First-principles data

Crystal & Space group & Method & Energy separation of the spin-split valence bands [meV] & Spin-splitting coefficient α$_{VB}$ [eV Å] & Conduction-band spin splitting Δ$_{c}$ [meV] & Spin-splitting parameter α of the conduction band [eV Å] \\
\hline
LaPoCl & P4/nmm, No. 129 & r²SCAN with spin–orbit coupling & 0.00 & 0.00 & 0.00 & 0.00 \\
Rb$_{2}$Re$_{3}$Se$_{6}$ & C2/c, No. 15 & r²SCAN with spin–orbit coupling & 0.00 & 0.00 & 0.00 & 0.00 \\